{"compound": "Bi_Zr substitutional defect in amorphous Zr41Si11N48", "system": "unweighted average over sites", "method": "RPBE on r²SCAN geometries", "remark": "not checked against measurements; a learned potential made the glass; some hops end in hardly any well; other atoms move most in some hops; sites were chosen for an easy hop of the host's atom", "E_m (hop into adjacent Zr vacancy) [eV]": 0.76}
{"compound": "Pt_Zr substitutional defect in amorphous ZrB2", "system": "unweighted average over sites", "method": "RPBE on r²SCAN geometries", "remark": "not checked against measurements; a learned potential made the glass; some hops end in hardly any well; sites were chosen for an easy hop of the host's atom", "E_m (hop into adjacent Zr vacancy) [eV]": 1.08}